monoclinic zirconium oxide, Cl-on-O substitution next to a vacant O site, charge +2, spin 1/2, on the O site with 3 Zr at a mean 2.09 Å and the O site with 3 Zr at a mean 2.09 Å, about C1 symmetry, nucleus: Cl with 4 Zr at 2.43 to 3.01 Å and 4 O at 2.70 to 2.77 Å, part of the defect, 3.88 Å from the atom with the most spin
functional: HSE06 hybrid DFT
remark: the isotropic part lacks core polarization; in a test radical the isotropic part was over 25% off the all-electron value
³⁵Cl principal hyperfine coupling constant of smallest magnitude: 33.2 MHz
³⁵Cl HFC tensor principal component (intermediate in magnitude): 33.6 MHz
largest-magnitude principal value of the ³⁵Cl hyperfine tensor: 44.4 MHz